{"compound": "Tb2MgGe2", "space_group": "P4/mbm", "system": "(210) surface", "method": "DFT-PBEsol", "E_vac − E_F [eV]": 4.01}
{"compound": "Ba2AgGa7(111) slab", "space_group": "P-4m2, #115", "method": "DFT-r2SCAN", "E_vac − E_F [eV]": 3.42}